compound; symmetry; system; theory; remark; substitution energy [eV]
Y₂IrNi; Fm3̄m; Hf atom occupying an Y lattice site (HfY), on 1 of 16 sublattice sites; r²SCAN+rVV10+SOC; doubtful: it includes the strain energy of another functional's geometry; -0.21
MgRhCo₂C; Pmmm; Al atom occupying a Mg lattice site (AlMg), on 1 of 6 sublattice sites; DFT-PBEsol; -; -0.85
scheelite-type ScVO4; -; Na substituting for Sc, 1 out of 4; DFT-PBEsol; -; 8.48
Nb₉Mo₇; Pm3̄m; W atom occupying a Nb lattice site (WNb) (next to 8 Nb), on 1 of 18 sublattice sites; hybrid DFT (HSE06); -; -0.10